Computed values

- rhombohedral RhRb$_2$CsF$_6$ (space group No. 148): HSE06 (remark: doubtful: it includes the strain energy of another functional's geometry) ΔH$_{mix}$ relative to Cs$_3$RhF$_6$ (R$\bar{3}$) and Rb$_3$RhF$_6$ (R$\bar{3}$) 14.53 meV per atom